Simulation summary

| compound | method | remark | result |
|---|---|---|---|
| In0.5625Al0.125Ga0.3125As/In0.5Al0.375Ga0.125As on InP(001) | HSE06 + SOC | - | electron barrier from the first layer into the second 0.284 eV; hole barrier from the first layer into the second 0.139 eV; computed first layer's gap 0.771 eV; computed second layer's gap 1.19 eV |
| AlAs0.25Sb0.75/CdS0.1875Se0.8125 on GaSb(110) | HSE06 + SOC | this method failed a lab check: barrier for electrons | electron barrier from the first layer into the second -1.20 eV |
| junction between InGaAs (56.25% In) and In0.375Al0.625As0.875Sb0.125, (001) orientation, at the in-plane lattice constant of InAs | HSE06 + SOC | - | electron barrier from the first layer into the second 0.679 eV; hole barrier from the first layer into the second 0.146 eV; computed first layer's gap 0.208 eV; computed second layer's gap 1.03 eV |
| ZnS0.5625Te0.4375/ZnS0.3125Se0.6875 on ZnS0.5625Se0.4375(001) | HSE06 + SOC | - | electron barrier from the first layer into the second -0.302 eV; hole barrier from the first layer into the second 0.869 eV; computed first layer's gap 1.99 eV; computed second layer's gap 2.56 eV |
| junction between silicon and Si0.5Ge0.4375Sn0.0625, (001) orientation, at the in-plane lattice constant of Si0.625Ge0.375 | HSE06 + SOC | - | electron barrier from the first layer into the second 0.368 eV; hole barrier from the first layer into the second -0.463 eV; computed first layer's gap 0.875 eV; computed second layer's gap 0.780 eV |
| junction between silver niobate and calcium stannate, (001) orientation, at the in-plane lattice constant of KTa0.25Nb0.75O3 | a dielectric-dependent hybrid + SOC | this method failed a lab check: barrier for electrons | electron barrier from the first layer into the second 1.05 eV |
| junction between In0.5Ga0.5As0.0625Sb0.9375 and In0.25Al0.0625Ga0.6875Sb, (001) orientation, at the in-plane lattice constant of In0.125Al0.875Sb | HSE06 + SOC | - | electron barrier from the first layer into the second 0.124 eV; hole barrier from the first layer into the second 0.0626 eV; computed first layer's gap 0.239 eV; computed second layer's gap 0.426 eV |
| junction between GaAsSb (50% Sb) and aluminum arsenide, (001) orientation, at the in-plane lattice constant of In0.375Al0.625As | HSE06 + SOC | - | electron barrier from the first layer into the second 0.0229 eV; hole barrier from the first layer into the second 0.928 eV; computed first layer's gap 0.788 eV; computed second layer's gap 1.74 eV |
| junction between In0.125Ga0.875As0.1875Sb0.8125 and gallium antimonide, (001) orientation, at the in-plane lattice constant of GaSb | HSE06 + SOC | - | electron barrier from the first layer into the second 0.283 eV; hole barrier from the first layer into the second -0.0481 eV; computed first layer's gap 0.355 eV; computed second layer's gap 0.589 eV |
| junction between gallium antimonide and InAlAs (25% In), (001) orientation, at the in-plane lattice constant of In0.7Al0.3As | HSE06 + SOC | - | electron barrier from the first layer into the second -0.0939 eV; hole barrier from the first layer into the second 1.03 eV; computed first layer's gap 0.701 eV; computed second layer's gap 1.64 eV |
| junction between InGaAs (50% In) and In0.125Al0.1875Ga0.6875As, (001) orientation, at the in-plane lattice constant of In0.25Ga0.75As | HSE06 + SOC | - | electron barrier from the first layer into the second 0.330 eV; hole barrier from the first layer into the second 0.157 eV; computed first layer's gap 0.731 eV; computed second layer's gap 1.22 eV |
| InAs0.875Sb0.125/In0.1875Al0.8125As0.5Sb0.5 on GaSb(001) | HSE06 + SOC | - | electron barrier from the first layer into the second 1.16 eV; hole barrier from the first layer into the second 0.101 eV; computed first layer's gap 0.135 eV; computed second layer's gap 1.40 eV |
| junction between SiGe (62.5% Ge) and SiGe (28.125% Ge), (001) orientation, at the in-plane lattice constant of Si0.75Ge0.25 | HSE06 + SOC | - | electron barrier from the first layer into the second -0.156 eV; hole barrier from the first layer into the second 0.358 eV; computed first layer's gap 0.814 eV; computed second layer's gap 1.02 eV |
| Zn0.0625Cd0.9375Se/Zn0.25Mg0.75Se0.375Te0.625 on MgSe0.6875Te0.3125(001) | HSE06 + SOC | - | electron barrier from the first layer into the second 1.34 eV; hole barrier from the first layer into the second -0.189 eV; computed first layer's gap 1.41 eV; computed second layer's gap 2.56 eV |
| GaN/In0.125Al0.375Ga0.5N on GaN(0001) | HSE06 + SOC | - | electron barrier from the first layer into the second 0.0367 eV |
| junction between sodium antimonate and silver antimonate, (001) orientation, at the in-plane lattice constant of LSAT | a dielectric-dependent hybrid + SOC | this method failed a lab check: barrier for electrons | electron barrier from the first layer into the second -1.04 eV |
| junction between In0.625Al0.0625Ga0.3125As and In0.125Al0.4375Ga0.4375As, (001) orientation, at the in-plane lattice constant of InP | HSE06 + SOC | - | electron barrier from the first layer into the second 0.574 eV; hole barrier from the first layer into the second 0.0945 eV; computed first layer's gap 0.630 eV; computed second layer's gap 1.30 eV |
| junction between germanium and Al0.625Ga0.375As0.875Sb0.125, (110) orientation, at the in-plane lattice constant of GaAs | HSE06 + SOC | this method failed a lab check: barrier for electrons | electron barrier from the first layer into the second 0.126 eV |
| ZnTe/Hg0.0625Cd0.9375S0.25Se0.75 on ZnTe(001) | HSE06 + SOC | - | electron barrier from the first layer into the second -1.41 eV; hole barrier from the first layer into the second 0.799 eV; computed first layer's gap 1.99 eV; computed second layer's gap 1.37 eV |
| Zn0.5625Cd0.4375Se/Zn0.6875Cd0.1875Mg0.125Se on Zn0.625Cd0.375Se(001) | HSE06 + SOC | - | electron barrier from the first layer into the second 0.243 eV; hole barrier from the first layer into the second 0.0966 eV; computed first layer's gap 1.80 eV; computed second layer's gap 2.14 eV |
| In0.1875Ga0.8125As0.5625P0.4375/In0.25Al0.75P on GaAs(001) | HSE06 + SOC | - | electron barrier from the first layer into the second -0.128 eV; hole barrier from the first layer into the second 0.655 eV; computed first layer's gap 1.52 eV; computed second layer's gap 2.05 eV |
| junction between GaAsSb (43.75% Sb) and aluminum arsenide, (110) orientation, at the in-plane lattice constant of GaAs | HSE06 + SOC | - | electron barrier from the first layer into the second 0.0135 eV; hole barrier from the first layer into the second 1.20 eV; computed first layer's gap 0.752 eV; computed second layer's gap 1.97 eV |
| junction between germanium and SiGe (78.125% Ge), (001) orientation, at the in-plane lattice constant of Si0.5Ge0.5 | HSE06 + SOC | - | electron barrier from the first layer into the second -0.0779 eV; hole barrier from the first layer into the second 0.228 eV; computed first layer's gap 0.681 eV; computed second layer's gap 0.832 eV |
| junction between In0.3125Ga0.6875As0.375Sb0.625 and In0.1875Al0.75Ga0.0625As0.25Sb0.75, (001) orientation, at the in-plane lattice constant of InAs | HSE06 + SOC | - | electron barrier from the first layer into the second 0.841 eV; hole barrier from the first layer into the second 0.288 eV; computed first layer's gap 0.308 eV; computed second layer's gap 1.44 eV |